{"compound": "TiFeRh4Zn2", "space_group": "P4/mmm, tetragonal", "method": "r²SCAN", "mean Bader charge on titanium atoms [e]": 1.55, "mean Bader charge on iron atoms [e]": 0.72, "mean Bader charge on rhodium atoms [e]": -0.74, "mean Bader charge on zinc atoms [e]": 0.35}
{"compound": "Ca5CoO6", "space_group": "C2/m, monoclinic", "method": "r2SCAN+U", "Curie–Weiss temperature [K]": -0.54}
{"compound": "LaMg3Zn", "space_group": "P21/m", "method": "r²SCAN", "volumetric mass density [g/cc]": 3.73}
{"compound": "LaCoIn2", "space_group": "Cmcm, orthorhombic", "method": "r²SCAN", "V_zz(La) [×10²¹ V/m²]": 14.4, "η_Q(La)": 0.52, "La NQCC (absolute value) [MHz]": 71.6, "max. NQR freq. (La) [MHz]": 14.9, "V_zz(Co) [×10²¹ V/m²]": 10.6, "η_Q(Co)": 0.24}
{"compound": "EuNiGe2", "space_group": "Cmcm, orthorhombic", "method": "r²SCAN", "Eu-5d N(E_F) per eV per Eu atom": 0.39, "Eu-4f N(E_F) per eV per Eu atom": 0.93, "Ni-3d N(E_F) per eV per Ni atom": 0.47, "Ge-4s N(E_F) per eV per Ge atom": 0.053, "Ge-4p N(E_F) per eV per Ge atom": 0.27}
{"compound": "Ba2Ca4N", "space_group": "I4/mmm, tetragonal", "method": "r²SCAN", "nearest-neighbour Ca–N distance [angstrom]": 2.36, "nearest-neighbour Ba–Ca distance [angstrom]": 4.06}
{"compound": "La8CoCu2", "space_group": "C2/m, monoclinic", "method": "r²SCAN", "single-crystal elastic constant C44 [GPa]": 20.4, "single-crystal elastic constant C55 [GPa]": 7.2, "single-crystal elastic constant C66 [GPa]": 21.0, "single-crystal elastic constant C15 [GPa]": -0.8, "single-crystal elastic constant C25 [GPa]": -0.5, "single-crystal elastic constant C35 [GPa]": -5.8}
{"compound": "CuNiSbSe3", "space_group": "P212121", "method": "r²SCAN", "hole eff. mass (a direction) [mₑ]": 0.61, "hole effective mass along the c axis [mₑ]": 0.98, "m_h* (∥ b) [mₑ]": 1.3}